Calculated properties

Q: What does r2SCAN+rVV10 give for Hf(NEt2)4 adsorbed on Si(100)-(2×1), with one Cl on each dimer atom (associative (non-dissociative) adsorption at 0.42 nm⁻²) (remark: the gap nearly closes, so it's sensitive to the cell and method)?
A: The shortest non-bonded adsorbate H to surface Cl distance is 2.78 Å.

Task: estimate the r2SCAN+rVV10 result for Pt(MeCp)Me3 adsorbed on Si0.5Ge0.5(100)-(2×1), with one Cl on each dimer atom (coverage 0.82 per nm², intact) (remark: one random arrangement of the alloy).
Answer: shortest non-bonded adsorbate H to surface Cl distance 2.82 Å and largest change in d(Pt–C) from the free to the adsorbed molecule 0.021 Å